{"formula": "BaMg₂", "sg": "P6₃/mmc", "case": "(112̄2)-oriented surface", "xc": "r2SCAN+rVV10", "work function [eV]": 2.82}
{"formula": "Li₂O", "sg": "Pnma", "xc": "r²SCAN", "density [g/cm³]": 2.19, "energy above competing phases [meV/atom]": 89, "cohesive energy [eV/atom]": 3.89, "observed": "Li2O (CaF2 type, Fm-3m): density 2.013 g/cm³; Li2O (antifluorite, Fm-3m): cohesive energy 279.5 kcal/mol"}
{"formula": "Hg₃Zn₂TeS₄", "sg": "Imm2", "xc": "r2SCAN+rVV10", "net magnetic moment [μB per atom]": 0.00}
{"formula": "V20RuSi4C7", "sg": "Cmm2", "case": "(101) surface", "xc": "r²SCAN", "surface energy [J/m²]": 2.67}
{"formula": "TmNiGa₄", "sg": "Cmcm", "xc": "r²SCAN", "remark": "4f moments left out", "net magnetic moment [μB per atom]": 0.00}
{"formula": "Hf₄N₃", "sg": "R3m", "xc": "r²SCAN", "density [g/cm³]": 13.57, "energy above competing phases [meV/atom]": 53, "cohesive energy [eV/atom]": 7.39, "states at Fermi level [per eV per atom]": 0.38}
{"formula": "CaSn₄Te₅", "sg": "R3̄m", "xc": "r2SCAN+rVV10", "theoretical band gap [eV]": 0.42}
{"formula": "K₃BiO₃", "sg": "I4̄3m", "xc": "HSE06+D3", "formation energy [eV per atom]": -1.47}
{"formula": "SrPb₃S₄", "sg": "R3̄m", "case": "neutral sulfur vacancy (V_{S})", "xc": "HSE06+D3", "change of the net moment by a vacancy [μB]": 0.00}
{"formula": "Sc₂Au₂Sn", "sg": "P4/mbm", "xc": "r²SCAN", "shear modulus [GPa]": 45, "Young's modulus [GPa]": 119}
{"formula": "ThTiSi₃", "sg": "P6₃/mmc", "xc": "r²SCAN", "bulk modulus [GPa]": 124}
{"formula": "LaPd₂Ge₂", "sg": "I4/mmm", "xc": "r²SCAN", "shear modulus [GPa]": 43, "Young's modulus [GPa]": 114}
{"formula": "Cu₈Mg₁₆PdIn₇Se₃₂", "sg": "P1", "xc": "r2SCAN+rVV10", "density [g/cm³]": 4.50, "energy above competing phases [meV/atom]": 66, "cohesive energy [eV/atom]": 3.60, "states at Fermi level [per eV per atom]": 0.11}
{"formula": "BaPbOTe", "sg": "C2/m", "xc": "r2SCAN+rVV10", "volume [Å³ per atom]": 32.5}
{"formula": "Sc₂ZrAg₂Cd", "sg": "P4/mmm", "xc": "r²SCAN", "shear modulus [GPa]": 34, "Young's modulus [GPa]": 91}
{"formula": "Sc₃AsTe₂", "sg": "R3̄m", "case": "(011̄8)-oriented surface", "xc": "r2SCAN+rVV10", "work function [eV]": 3.45}